| formula | symmetry | system | theory | result |
|---|---|---|---|---|
| barium lanthanum iron oxide (Ba₂LaFe₃O₉) | P-3m1 | neutral vacancy on the barium sublattice, 45-atom cell | r2SCAN | density of states within about 0.4 eV of the Fermi level 0.166 states/eV per atom; spin polarisation near the Fermi level 34.51 %; net spin moment of the cell 36.95 μB; largest spin moment on one atom 3.539 μB |
| Y-Rh-Au compound YRhAu₂ | P4/mmm | hafnium substitutional on yttrium, 1 in 8 | r2SCAN+SOC | density of states within about 0.4 eV of the Fermi level 0.219 states/eV per atom |